ωB97M-V//ωB97X-D3(BJ) run on the gas-phase dissociation Re(O)Me⁺ → ReO⁺ + CH3 (remark: not checked against measurements; a ground state's spin is unsure) finished: dissociation energy at 0 K = 3.51 eV